HSE06 on r²SCAN+rVV10 geometries gives Cr-substituted m-phase ZrO2 (P21/c) with a Cr cation fraction of 6.25% and a compensating O-vacancy fraction of 1.56% (cell and ions relaxed to zero stress, single Zr30Cr2O63 SQS cell) (remark: not checked against measurements) a relative energy (polar Pca2_1 phase = 0) of -63.9 meV per formula unit.

PBEsol gives antipolar orthorhombic (Pbca) Hf0.5Zr0.5O2 doped with 9.38 cat.% Si (cell and ions relaxed to zero stress, single Zr15Hf14Si3O64 SQS cell) (remark: not checked against measurements) a relative energy (polar Pca2_1 phase = 0) of 24.6 meV per formula unit.

r²SCAN+rVV10 gives antipolar orthorhombic (Pbca) Hf0.5Zr0.5O2 with Sc on 12.5% of the cation sites and Nb on 12.5% of the cation sites (stress-free, one quasi-random Hf12Zr12Sc4Nb4O64 cell) (remark: not checked against measurements) a relative energy (polar Pca2_1 phase = 0) of -15.6 meV per formula unit.

HSE06 on r²SCAN+rVV10 geometries predicts that Cd-substituted m-phase Hf0.5Zr0.5O2 (P21/c) with a Cd cation fraction of 6.25% and a compensating O-vacancy fraction of 3.12% (cell and ions relaxed to zero stress, single Hf15Zr15Cd2O62 SQS cell) (remark: not checked against measurements) has a relative energy (polar Pca2_1 phase = 0) of -61.3 meV per formula unit.

HSE06 on r²SCAN+rVV10 geometries gives tetragonal (P42/nmc) ZrO2 with La on 6.25% of the cation sites, Y on 6.25% of the cation sites and compensating vacancies on 3.12% of the O sites (stress-free, one quasi-random Zr28La2Y2O62 cell) (remark: the same calculation in r2SCAN+rVV10 missed its lab check; the polar phase is strongly distorted) a relative energy (polar Pca2_1 phase = 0) of -25.6 meV per formula unit.

LDA gives tetragonal (P42/nmc) Hf0.5Zr0.5O2:Pb with Pb at a cation-site fraction of 9.38% and compensating V_O at an O-site fraction of 4.69% (cell and ions relaxed to zero stress, single Zr15Hf14Pb3O61 SQS cell) (remark: the same calculation in r2SCAN+rVV10 missed its lab check; the tetragonal cell is distorted, and is tetragonal only on average) a relative energy (polar Pca2_1 phase = 0) of -26.2 meV per formula unit.

PBEsol gives nonpolar orthorhombic Pbcn HfO2 co-doped with 6.25 cat.% Y and 3.12 cat.% Ce and charge-compensated by vacancies on 1.56% of the oxygen sites (cell and ions relaxed to zero stress, single Hf29Y2CeO63 SQS cell) (remark: not checked against measurements) a relative energy (polar Pca2_1 phase = 0) of 88.6 meV per formula unit.

PBEsol predicts that antipolar orthorhombic (Pbca) ZrO2 with Gd on 6.25% of the cation sites, Ge on 3.12% of the cation sites and compensating vacancies on 1.56% of the O sites (stress-free, one quasi-random Zr29Gd2GeO63 cell) (remark: not checked against measurements) has a relative energy (polar Pca2_1 phase = 0) of -5.5 meV per formula unit.